According to r²SCAN+rVV10, Ba2CdAsP (space group Cmc21, No. 36) has a hole effective mass along a of 0.27 mₑ, a b-axis hole mass m_h,b of 0.71 mₑ and a c-axis hole effective mass of 1.3 mₑ. At the r2SCAN level, Cs2GeTe3O12 (space group R-3m, No. 166) shows a valence-band hole effective mass within the ab plane of 3.9 mₑ and a c-axis hole effective mass of 2.1 mₑ. At the r2SCAN level, Ce(SeO3)2 (space group P21/c) shows a b-axis hole mass m_h,b of 2.5 mₑ, a hole effective mass at 6° from the c* axis of 2.9 mₑ and a m_h at 6° to [100] of 14 mₑ. At the r2SCAN level, PbZrO3 (lead(II) zirconate) (space group I4/mcm, No. 140) shows a valence-band hole effective mass within the ab plane of 1.1 mₑ and a c-axis hole effective mass of 0.57 mₑ. According to r²SCAN+rVV10, C20H26FNO2 (space group P1, No. 1) has a hole effective mass at 19° from the c* axis of 32 mₑ. At the r2SCAN level, Ca7MnN6 (space group Pbcn, No. 60) shows a hole effective mass along a of 4.5 mₑ, a b-axis hole mass m_h,b of 11 mₑ and a c-axis hole effective mass of 12 mₑ. At the r²SCAN+U+rVV10 level, Pb2MnSnCl8 (space group P2/m) shows a b-axis hole mass m_h,b of 1.0 mₑ, a hole mass m_h at 21 degrees from [101] of 1.7 mₑ and a hole mass m_h at 23 degrees from [10−1] of 4.5 mₑ. At the r²SCAN+rVV10 level, LaAgTeS (space group R-3m) shows a valence-band hole effective mass within the ab plane of 0.87 mₑ and a c-axis hole effective mass of 3.6 mₑ. According to r2SCAN, BaCaOsO6 (space group P312) has a valence-band hole effective mass within the ab plane of 4.2 mₑ and a c-axis hole effective mass of 4.6 mₑ. At the r²SCAN+rVV10 level, orthorhombic silicon(IV) sulfide shows a c-axis hole effective mass of 1.2 mₑ, a hole effective mass along a of 1.4 mₑ and a b-axis hole mass m_h,b of 7.9 mₑ. At the r²SCAN+rVV10 level, Tl2InGaSe4 (space group I-4, No. 82) shows a valence-band hole effective mass within the ab plane of 0.64 mₑ and a c-axis hole effective mass of 1.4 mₑ. According to r2SCAN, BiCuO3 (space group P21/c, No. 14) has a hole effective mass at 2° from the normal to the bc plane of 0.85 mₑ, a hole effective mass at 2° from the c axis of 2.4 mₑ and a b-axis hole mass m_h,b of 3.4 mₑ. According to r2SCAN, SiO2 (silicon(IV) oxide) (space group Cmce, No. 64) has a hole effective mass along a of 1.2 mₑ, a c-axis hole effective mass of 2.8 mₑ and a b-axis hole mass m_h,b of 10 mₑ. At the r²SCAN+rVV10 level, teschemacherite (NH4HCO3) shows a c-axis hole effective mass of 1.7 mₑ and a b-axis hole mass m_h,b of 30 mₑ. According to r²SCAN+rVV10, LiH2F3 (space group Pnma, No. 62) has a b-axis hole mass m_h,b of 2.0 mₑ, a c-axis hole effective mass of 13 mₑ and a hole effective mass along a of 19 mₑ. According to r²SCAN+U, Ca5Y7Al16Cr2Si2O48 (space group P1, No. 1) has a hole mass m_h at 8 degrees from [101] of 6.2 mₑ and a hole mass m_h at 9 degrees from [10−1] of 41 mₑ. According to r2SCAN, Ti2NiPdGe2 (space group Pm) has a b-axis hole mass m_h,b of 0.87 mₑ, a hole effective mass along a of 1.6 mₑ and a hole effective mass m_h* normal to the (001) plane of 17 mₑ. At the r2SCAN level, Ac2P3N7 (space group C2/c, No. 15) shows a hole mass m_h at 7 degrees from [101] of 1.2 mₑ, a b-axis hole mass m_h,b of 3.6 mₑ and a hole mass m_h at 7 degrees from [10−1] of 4.9 mₑ. At the r²SCAN+rVV10 level, LiCa2PuTe4 (space group P2/m) shows a b-axis hole mass m_h,b of 0.29 mₑ, a hole effective mass at 20° from the c axis of 0.66 mₑ and a hole effective mass at 20° from the normal to the bc plane of 1.3 mₑ. At the r²SCAN+rVV10 level, Tl2SiSe3 (space group P-1, No. 2) shows a hole effective mass m_h* at 15° from [010] of 0.49 mₑ, a hole mass m_h at 21 degrees from [10−1] of 0.74 mₑ and a hole effective mass at 19° from the normal to the bc plane of 4.4 mₑ. At the r²SCAN+rVV10 level, K3BrCl2 (space group P-3m1) shows a valence-band hole effective mass within the ab plane of 2.9 mₑ. At the r²SCAN+rVV10 level, RaIn2Po4 (space group I422, No. 97) shows a valence-band hole effective mass within the ab plane of 1.2 mₑ and a c-axis hole effective mass of 0.11 mₑ. At the r²SCAN+rVV10 level, Rb2IBr3 (space group P42/nmc, No. 137) shows a c-axis hole effective mass of 0.13 mₑ. At the r²SCAN+U level, FeCrTeO6 (space group P42nm, No. 102) shows a valence-band hole effective mass within the ab plane of 3.4 mₑ and a c-axis hole effective mass of 22 mₑ. According to r²SCAN+U, AgFe(SO4)2 (space group C2/m, No. 12) has a hole effective mass at 21° from the c axis of 4.8 mₑ, a b-axis hole mass m_h,b of 9.4 mₑ and a hole mass m_h at 20 degrees from [101] of 11 mₑ. At the r²SCAN+rVV10 level, LaGaI4 (space group C2/m, No. 12) shows a hole effective mass at 12° from the c* axis of 0.47 mₑ, a b-axis hole mass m_h,b of 0.79 mₑ and a m_h at 12° to [100] of 1.3 mₑ. At the r²SCAN+rVV10 level, Mg4TeSe2S (space group P-4m2, No. 115) shows a valence-band hole effective mass within the ab plane of 0.49 mₑ. According to r2SCAN, Zn(AsF6)F (space group Imma) has a hole effective mass along a of 1.2 mₑ, a b-axis hole mass m_h,b of 4.1 mₑ and a c-axis hole effective mass of 8.0 mₑ. At the r2SCAN level, AgSO4 (silver(II) sulphate) (space group I-4, No. 82) shows a valence-band hole effective mass within the ab plane of 12 mₑ and a c-axis hole effective mass of 4.3 mₑ. According to r²SCAN+U, MgMnAu2O6 (space group C2/c, No. 15) has a m_h at 10° to [100] of 17 mₑ and a b-axis hole mass m_h,b of 20 mₑ. According to r2SCAN, AmB2O4Cl (space group P-1, No. 2) has a hole effective mass at 13° from the c axis of 19 mₑ and a hole effective mass at 13° from the normal to the bc plane of 24 mₑ. At the r²SCAN+rVV10 level, TlBiOSe (space group P4/nmm, No. 129) shows a valence-band hole effective mass within the ab plane of 0.62 mₑ and a c-axis hole effective mass of 0.54 mₑ.